Simulation summary

orthorhombic Hf$_{3}$TiSi$_{2}$Ge$_{2}$ [Fmmm]; GGA-PBEsol (remark: doubtful: it includes the strain energy of another functional's geometry); energy of mixing from Ti2SiGe and Hf2SiGe in the Pmmm structure 17.62 meV/atom